- 4H-silicon carbide, Ti on the Si site complexed with a Si-on-C antisite, 4H polytype, charge +3, Cs symmetry, local vibrational mode: the 6th highest of 6, mostly of atoms other than the defect's Si, in a phonon gap: DFT-r2SCAN (remark: the ground state's spin is unsure) fraction of the mode's kinetic energy on a C atom 1.93 Å from the defect's Si atom 0.27, fraction of the mode's kinetic energy on a C atom 1.87 Å from the defect's Si atom 0.15, fraction of the mode's kinetic energy on a C atom 1.88 Å from the defect's Si atom 0.10, fraction of the mode's kinetic energy on a nearby C atom 0.03, fraction of the mode's kinetic energy on one Si atom 2.44 Å from the defect Si atom 0.02, fraction of the mode's kinetic energy on one Si atom 2.40 Å from the defect Si atom 0.02
- zinc-blende InP (space group F-43m), Mg on In's site next to P on In's site, charge -1, C1 symmetry, local vibrational mode: the 7th highest of 14 found about its light atoms, mostly of atoms other than the defect's P and Mg, in a phonon gap: DFT-r2SCAN (remark: further local modes may be missing) kinetic energy distribution (KED) fraction for the Mg atom in the defect 0.03
- wurtzite GaN (space group P63mc), B on Ga's site next to a vacancy of N, charge +3, Cs symmetry, local vibrational mode: the 9th highest of 9, in a phonon gap: DFT-r2SCAN KE(N)/KE(mode) for N at 1.52 Å from defect B (higher ratio of 2 such atoms) 0.21, kinetic energy distribution (KED) fraction for the B atom in the defect 0.20, mode kinetic energy fraction on N at 1.52 Å from the defect B atom (lower value of 2 such neighbors) 0.19, squared amplitude of the normalised mass-weighted eigenvector on one N atom at a distance of 1.53 Å from the defect B 0.19
- aluminum arsenide, Si on the Al site complexed with Be on the Al site, charge 0, Cs symmetry, local vibrational mode: the 2nd highest of 3: DFT-r2SCAN kinetic energy distribution (KED) fraction for the Be atom in the defect 0.87, angle between ⟨100⟩ and the displacement of the defect Be atom 18 °
- HfO2 (space group Pca21), C on O's site next to Si on Hf's site, charge +4, at a 4-fold site of O, C1 symmetry, local vibrational mode: the 4th highest of 5: DFT-r2SCAN squared amplitude of the normalised mass-weighted eigenvector on one O atom at a distance of 1.75 Å from the defect Si 0.02
- germanium, interstitial O complexed with substitutional N, at the measured lattice, charge -1, C1 symmetry, local vibrational mode: the 3rd highest of 4: DFT-r2SCAN kinetic energy distribution (KED) fraction for the N atom in the defect 0.91, fraction of the mode's kinetic energy on a Ge atom 1.76 Å from the defect's O atom 0.04, fraction of the mode's kinetic energy on a Ge atom 1.96 Å from the defect's N atom 0.03, angle between ⟨110⟩ and the displacement of the defect N atom 24 °
- wurtzite ZnO (space group P63mc), S on O's site next to a vacancy of O, charge 0, Cs symmetry, local vibrational mode: the 2nd highest of 3, in a phonon gap: DFT-r2SCAN kinetic energy distribution (KED) fraction for the S atom in the defect 0.70, fraction of the mode's kinetic energy on a Zn atom 2.28 Å from the defect's S atom 0.13, fraction of the mode's kinetic energy on a Zn atom 2.26 Å from the defect's S atom 0.06, vibration angle of the defect's S atom with respect to the c-axis 51 °
- cadmium telluride, interstitial H complexed with Cl on the Te site, charge 0, Cs symmetry, local vibrational mode: the highest of 4, an asymmetric Cd-H-Cd stretch: DFT-r2SCAN kinetic energy distribution (KED) fraction for the H atom in the defect 1, angle between ⟨110⟩ and the displacement of the defect H atom 2 °
- wurtzite AlN (space group P63mc), B on Al's site next to Ga on Al's site, charge +1, C1 symmetry, local vibrational mode: the 2nd highest of 2: DFT-r2SCAN kinetic energy distribution (KED) fraction for the B atom in the defect 0.58, KE(N)/KE(mode) for N at 1.53 Å from defect B (higher ratio of 2 such atoms) 0.12, mode kinetic energy fraction on N at 1.53 Å from the defect B atom (lower value of 2 such neighbors) 0.10, squared amplitude of the normalised mass-weighted eigenvector on one N atom at a distance of 1.52 Å from the defect B 0.03, vibration angle of the defect's B atom with respect to the c-axis 32 °
- gallium arsenide, Te on the As site complexed with C on the As site, charge 0, Cs symmetry, local vibrational mode: the 3rd highest of 3, mainly a stretch of Ga-C: DFT-r2SCAN kinetic energy distribution (KED) fraction for the C atom in the defect 0.94, fraction of the mode's kinetic energy on a Ga atom 2.06 Å from the defect's C atom 0.04, angle between ⟨111⟩ and the displacement of the defect C atom 5 °